Task: estimate the HSE12s result for the (001) surface plane of CrLaF6 in Fm-3m (12.6 Å film).
Answer: theoretical band-gap energy 6.09 eV

Q: What does HSE12 give for the (11-20) surface plane of Ni7Co2 in P-31m (4.2 Å film)?
A: The theoretical band-gap energy is 0.00 eV.

Task: estimate the HSE06 hybrid DFT result for the (11-20) surface of KTe in P63/mmc (13.9 Å film).
Answer: theoretical band-gap energy 1.50 eV

Q: What does HSE06 hybrid DFT give for the (11-20) surface plane of SnCdPb2Te4 in R3m (6.7 Å film)?
A: The theoretical band-gap energy is 0.72 eV.